First-principles data

Q: What does HSE06 give for a Sc$_{Si}$ center in silicon carbodiimide nitride (Si$_{2}$CN$_{4}$) [Aea2, No. 41] (remark: a charge may not be stable; the carriers may be the host's own; a further charge may be stable; not checked against measurements)?
A: The highest stable charge q is 1 e.

Q: What does HSE06 give for a Fe$_{Ga}$ center in luzonite Ga$_{3}$AlAs$_{4}$ [P$\bar{4}$3m, No. 215] (ordered alloy) (remark: this method missed its lab check)?
A: The highest stable charge q is 0.00 e and the lower limit of the stable charge states is -1 e.